YPb2BiO6 (C2/m)
functional: r²SCAN+rVV10
formation energy: -1.86 eV/atom

Hf4AsGaN2 (P-6m2)
functional: HSE06
remark: doubtful: it includes the strain energy of another functional's geometry
formation energy: -1.24 eV/atom

WAg2S4 (I-42m, No. 121)
functional: SG4
remark: doubtful: it includes the strain energy of another functional's geometry
formation energy: -0.24 eV/atom

ordered Mg0.5Cd0.25Zn0.25O (I-42m, No. 121)
functional: AM05
formation energy: -1.88 eV/atom

WNbSi4 (P4/nmm)
functional: r²SCAN-L
formation energy: -0.26 eV/atom

AuSnIn2 (Pm)
functional: r2SCAN
formation energy: -0.08 eV/atom

In2AgPSe2 (I-4m2, No. 119)
functional: optPBE-vdW
formation energy: -0.33 eV/atom

In2Au2Pd (P-3m1)
functional: HSE06
remark: doubtful: it includes the strain energy of another functional's geometry
formation energy: -0.30 eV/atom

BeKP (P-6m2, No. 187)
functional: HSE06
formation energy: -0.49 eV/atom

RhPtSi (F-43m, No. 216)
functional: MACE-MPA-0 (machine-learned potential)
formation energy: -0.81 eV/atom

Ga3LiAs2Te2 (P-4m2, No. 115)
functional: r2SCAN
formation energy: -0.57 eV/atom

PdO2 (P-3m1, No. 164)
functional: RPA@r²SCAN
formation energy: -0.36 eV/atom

SrCO3 (C2/m, No. 12)
functional: r²SCAN+D3(BJ)
formation energy: -2.47 eV/atom
measured: SrCO3 (Pnma): formation enthalpy = -1220.1 kJ/mol, or -2.5291 eV/atom (298 K)

CuNiZn (Imma, No. 74)
functional: PET-OMat-S (machine-learned potential)
formation energy: 0.01 eV/atom

RbLiO (F-43m)
functional: r2SCAN
formation energy: -1.00 eV/atom

SrMgAu5 (I-4m2)
functional: HSE06
remark: doubtful: it includes the strain energy of another functional's geometry
formation energy: -0.52 eV/atom

NbZrC (R3m, No. 160)
functional: PET-OMAD-S (machine-learned potential)
formation energy: -0.58 eV/atom

Sc3In3HfSe8 (R-3m)
functional: optB88-vdW
remark: doubtful: it includes the strain energy of another functional's geometry
formation energy: -1.29 eV/atom

Ir2CaSiGe (I4mm, No. 107)
functional: N12
formation energy: -0.81 eV/atom

Au4Ru4Mo3Ta (Imm2, No. 44)
functional: r2SCAN
formation energy: 0.13 eV/atom

FeMn2Mo3W3Nb3 (Imm2, No. 44)
functional: TM
remark: doubtful: it includes the strain energy of another functional's geometry
formation energy: -0.01 eV/atom

Ge2Sn4Se5Te (P3m1, No. 156)
functional: HSE06
remark: doubtful: it includes the strain energy of another functional's geometry
formation energy: -0.29 eV/atom

BeCdGe2Bi4 (I-4)
functional: r2SCAN
formation energy: 0.20 eV/atom

ordered Cs0.5K0.5MgP (P4mm, No. 99)
functional: vdW-DF2
formation energy: -0.82 eV/atom

In4Ru3FeSc4 (Imm2, No. 44)
functional: PBEsol
formation energy: -0.36 eV/atom

RuNb2 (P4/mmm, No. 123)
functional: PBEsol
formation energy: -0.17 eV/atom

Cd4SeSPo2 (I-4)
functional: LAK
formation energy: -0.63 eV/atom

Nb2MoZn (P4/mmm)
functional: AM05
formation energy: -0.06 eV/atom

Sc2MgN (P6_3/mmc, No. 194)
functional: HSE06
remark: doubtful: it includes the strain energy of another functional's geometry
formation energy: -1.02 eV/atom

CdMnSe2 (R-3m, No. 166)
functional: RPA@PBEsol
remark: doubtful: it includes the strain energy of another functional's geometry
formation energy: -0.33 eV/atom

TiSiC2 (Pmc2_1, No. 26)
functional: vdW-DF3-opt2
formation energy: -0.18 eV/atom

In2AsAlSb4 (Pm, No. 6)
functional: PET-MAD-S 1.6 (machine-learned potential)
formation energy: -0.06 eV/atom